Computed values

Task: estimate the PBEsol result for Si3N in P6322.
Answer: mean density of states in a window of roughly ±0.2 eV centred on E$_F$ 0.446 states/eV per atom

Task: estimate the r2SCAN result for Sn2Si2Ge in R3m (-1.6% uniaxial strain along [0001]).
Answer: a-axis length 4.215 Å, lattice constant c 50.76 Å, mass per unit volume 4.672 g cm⁻³, ⟨d$_{NN}$⟩ 2.494 Å, shortest Ge–neighbor distance in the first coordination shell 2.373 Å and maximum first-shell bond length around germanium 2.601 Å